Calculated properties

When one H2 molecule in Si<sub>4</sub>O<sub>5</sub>N<sub>2</sub> glass (transition state at the bottleneck of one cell, in a ring of 7 Si, 3 N and 4 O atoms, centered 2.22 Å from the nearest atom of the unperturbed glass, shortest contact H–O 2.25 Å) is calculated with r2SCAN+rVV10 (remark: a learned potential made the glass), the harmonic wavenumber of the guest with the glass held still (highest mode) is 4400 cm-1, the harmonic wavenumber of the guest with the glass held still (2nd highest mode) is 720 cm-1, the harmonic wavenumber of the guest with the glass held still (3rd highest mode) is 560 cm-1, the harmonic wavenumber of the guest with the glass held still (4th highest mode) is 420 cm-1 and the harmonic wavenumber of the guest with the glass held still (5th highest mode) is 280 cm-1.

We ran r2SCAN+rVV10 on one N2 molecule in amorphous Al2O3 (at one cell's lowest site, centred 1.64 Å from the nearest atom of the undisturbed glass, closest contact N to Al 2.45 Å, at rest) (remark: a learned potential made the glass; bonds of the glass change; for the intact gas, which may also react with the glass) and found that its harmonic wavenumber of the guest with the glass held still (highest mode) is 2460 cm-1, its harmonic wavenumber of the guest with the glass held still (2nd highest mode) is 270 cm-1, its harmonic wavenumber of the guest with the glass held still (3rd highest mode) is 240 cm-1, its harmonic wavenumber of the guest with the glass held still (4th highest mode) is 230 cm-1, its harmonic wavenumber of the guest with the glass held still (5th highest mode) is 190 cm-1 and its harmonic wavenumber of the guest with the glass held still (6th highest mode) is 140 cm-1.

When one NO molecule in densified amorphous SiO2 (at one cell's bottleneck, in a ring of 9 Si and 9 O atoms, centred 2.04 Å from the nearest atom of the undisturbed glass, closest contact N to O 2.23 Å, at the transition state) is calculated with r2SCAN+rVV10 (remark: the glass is a bond-switching model; the search can miss sites where the gas takes an electron or reacts), the harmonic wavenumber of the guest with the glass held still (highest mode) is 1920 cm-1, the harmonic wavenumber of the guest with the glass held still (2nd highest mode) is 340 cm-1, the harmonic wavenumber of the guest with the glass held still (3rd highest mode) is 330 cm-1, the harmonic wavenumber of the guest with the glass held still (4th highest mode) is 210 cm-1 and the harmonic wavenumber of the guest with the glass held still (5th highest mode) is 130 cm-1.

When one N2 molecule in Ta<sub>2</sub>O<sub>5</sub> glass (site of lowest insertion energy in one supercell, nearest atom of the unperturbed glass 2.61 Å from its center, tightest contact N–O 2.59 Å, thermal motion neglected) is calculated with r2SCAN+rVV10 (remark: a learned potential made the glass), the harmonic wavenumber of the guest with the glass held still (highest mode) is 2500 cm-1, the harmonic wavenumber of the guest with the glass held still (2nd highest mode) is 230 cm-1, the harmonic wavenumber of the guest with the glass held still (3rd highest mode) is 220 cm-1, the harmonic wavenumber of the guest with the glass held still (4th highest mode) is 170 cm-1, the harmonic wavenumber of the guest with the glass held still (5th highest mode) is 130 cm-1 and the harmonic wavenumber of the guest with the glass held still (6th highest mode) is 90 cm-1.

When one CH4 molecule in organosilicate glass (SiCOH) with CH2 as a quarter of its bridges (modelled as Si32C16O48H32) (at one cell's bottleneck, in a ring of 10 Si, 3 C and 7 O atoms, centred 1.65 Å from the nearest atom of the undisturbed glass, closest contact H to H 1.86 Å, at the transition state) is calculated with r2SCAN+rVV10 (remark: the glass is a bond-switching model), the harmonic wavenumber of the guest with the glass held still (13th highest mode) is 240 cm-1 and the harmonic wavenumber of the guest with the glass held still (14th highest mode) is 200 cm-1.

When one Cl2 molecule in hydrogen-free silicon oxycarbide glass with 9 atomic percent carbon (simulated as Si<sub>42</sub>C<sub>10</sub>O<sub>64</sub>) (site of lowest insertion energy in one supercell, nearest atom of the unperturbed glass 3.28 Å from its center, tightest contact Cl–O 2.73 Å, thermal motion neglected) is calculated with r2SCAN+rVV10 (remark: the glass is a bond-switching model; for the intact gas, which may also react with the glass), the harmonic wavenumber of the guest with the glass held still (highest mode) is 540 cm-1, the harmonic wavenumber of the guest with the glass held still (2nd highest mode) is 110 cm-1, the harmonic wavenumber of the guest with the glass held still (3rd highest mode) is 110 cm-1, the harmonic wavenumber of the guest with the glass held still (4th highest mode) is 80 cm-1, the harmonic wavenumber of the guest with the glass held still (5th highest mode) is 60 cm-1 and the harmonic wavenumber of the guest with the glass held still (6th highest mode) is 40 cm-1.

When one HF molecule in a-SiC:H with 42 at.% H (modeled as Si<sub>40</sub>C<sub>44</sub>H<sub>60</sub>) (site of lowest insertion energy in one supercell, nearest atom of the unperturbed glass 2.5 Å from its center, tightest contact H–C 1.87 Å, thermal motion neglected) is calculated with r2SCAN+rVV10 (remark: the glass is a bond-switching model), the harmonic wavenumber of the guest with the glass held still (highest mode) is 3370 cm-1, the harmonic wavenumber of the guest with the glass held still (2nd highest mode) is 690 cm-1, the harmonic wavenumber of the guest with the glass held still (3rd highest mode) is 630 cm-1, the harmonic wavenumber of the guest with the glass held still (4th highest mode) is 190 cm-1, the harmonic wavenumber of the guest with the glass held still (5th highest mode) is 100 cm-1 and the harmonic wavenumber of the guest with the glass held still (6th highest mode) is 60 cm-1.

When one Ar atom in amorphous Si3N4 (at one cell's bottleneck, in a ring of 7 Si and 7 N atoms, centred 1.15 Å from the nearest atom of the undisturbed glass, closest contact Ar to N 2.51 Å, at the transition state) is calculated with r2SCAN+rVV10 (remark: a learned potential made the glass; bonds of the glass change; a lower path may be missing), the harmonic wavenumber of the guest with the glass held still (highest mode) is 330 cm-1 and the harmonic wavenumber of the guest with the glass held still (2nd highest mode) is 280 cm-1.

When one H2 molecule in amorphous Si2N2O (at one cell's bottleneck, in a ring of 7 Si, 5 N and 2 O atoms, centred 1.96 Å from the nearest atom of the undisturbed glass, closest contact H to O 1.99 Å, at the transition state) is calculated with r2SCAN+rVV10 (remark: a learned potential made the glass), the harmonic wavenumber of the guest with the glass held still (highest mode) is 4190 cm-1, the harmonic wavenumber of the guest with the glass held still (2nd highest mode) is 1020 cm-1, the harmonic wavenumber of the guest with the glass held still (3rd highest mode) is 900 cm-1, the harmonic wavenumber of the guest with the glass held still (4th highest mode) is 780 cm-1 and the harmonic wavenumber of the guest with the glass held still (5th highest mode) is 470 cm-1.

When one He atom in InGaZnO<sub>4</sub> glass (site of lowest insertion energy in one supercell, nearest atom of the unperturbed glass 2.27 Å from its center, tightest contact He–Ga 2.31 Å, thermal motion neglected) is calculated with r2SCAN+rVV10 (remark: a learned potential made the glass), the harmonic wavenumber of the guest with the glass held still (highest mode) is 430 cm-1, the harmonic wavenumber of the guest with the glass held still (2nd highest mode) is 250 cm-1 and the harmonic wavenumber of the guest with the glass held still (3rd highest mode) is 200 cm-1.

We ran r2SCAN+rVV10 on one Ne atom in amorphous SiO2 with one OH group to six Si (modelled as Si36O75H6) (at one cell's lowest site, centred 3.01 Å from the nearest atom of the undisturbed glass, closest contact Ne to H 3.01 Å, at rest) (remark: the glass is a bond-switching model) and found that its harmonic wavenumber of the guest with the glass held still (highest mode) is 70 cm-1, its harmonic wavenumber of the guest with the glass held still (2nd highest mode) is 40 cm-1 and its harmonic wavenumber of the guest with the glass held still (3rd highest mode) is 30 cm-1.

We ran r2SCAN+rVV10 on one Kr atom in HfO<sub>2</sub> glass (saddle-point configuration at one amorphous cell's Hf6O6 ring bottleneck, nearest atom 0.78 Å from the center in the gas-free matrix, minimum penetrant–matrix distance Kr–O 2.44 Å) (remark: a learned potential made the glass; bonds of the glass change; a lower path may be missing) and found that its harmonic wavenumber of the guest with the glass held still (highest mode) is 290 cm-1 and its harmonic wavenumber of the guest with the glass held still (2nd highest mode) is 130 cm-1.

When one H2O molecule in amorphous Si:H at 10 at.% H concentration (cell composition H<sub>12</sub>Si<sub>108</sub>) (site of lowest insertion energy in one supercell, nearest atom of the unperturbed glass 2.54 Å from its center, tightest contact H–H 1.83 Å, thermal motion neglected) is calculated with r2SCAN+rVV10 (remark: a learned potential made the glass; for the intact gas, which may also react with the glass), the harmonic wavenumber of the guest with the glass held still (highest mode) is 3560 cm-1, the harmonic wavenumber of the guest with the glass held still (2nd highest mode) is 3460 cm-1, the harmonic wavenumber of the guest with the glass held still (3rd highest mode) is 1570 cm-1, the harmonic wavenumber of the guest with the glass held still (4th highest mode) is 670 cm-1, the harmonic wavenumber of the guest with the glass held still (5th highest mode) is 460 cm-1 and the harmonic wavenumber of the guest with the glass held still (6th highest mode) is 300 cm-1.

When one Ar atom in BSG (Si<sub>30</sub>B<sub>8</sub>O<sub>72</sub>, B:Si = 4:15) (transition state at the bottleneck of one cell, in a ring of 7 Si, 1 B and 8 O atoms, centered 1.94 Å from the nearest atom of the unperturbed glass, shortest contact Ar–O 2.65 Å) is calculated with r2SCAN+rVV10 (remark: the glass is a bond-switching model), the harmonic wavenumber of the guest with the glass held still (highest mode) is 250 cm-1 and the harmonic wavenumber of the guest with the glass held still (2nd highest mode) is 150 cm-1.

We ran r2SCAN+rVV10 on one HF molecule in organosilicate glass (SiCOH) with one methyl group to each Si (modelled as Si22C22O33H66) (at one cell's bottleneck, centred 1.2 Å from the nearest atom of the undisturbed glass, closest contact H to O 1.58 Å, at the transition state) (remark: the glass is a bond-switching model; one of the path's saddles is unconfirmed, so the barrier may be too low; a lower path may be missing) and found that its harmonic wavenumber of the guest with the glass held still (highest mode) is 3330 cm-1, its harmonic wavenumber of the guest with the glass held still (2nd highest mode) is 870 cm-1, its harmonic wavenumber of the guest with the glass held still (3rd highest mode) is 750 cm-1, its harmonic wavenumber of the guest with the glass held still (4th highest mode) is 230 cm-1 and its harmonic wavenumber of the guest with the glass held still (5th highest mode) is 150 cm-1.

We ran r2SCAN+rVV10 on one H2 molecule in porous organosilicate glass (SiCOH) with two methyl groups to three Si (modelled as Si27C18O45H54) (at one cell's bottleneck, centred 2.85 Å from the nearest atom of the undisturbed glass, closest contact H to H 2.73 Å, at the transition state) (remark: the glass is a bond-switching model; the gas only turns or shifts at the saddle; a lower path may be missing; the top is approximate, as no saddle converged) and found that its harmonic wavenumber of the guest with the glass held still (highest mode) is 4390 cm-1.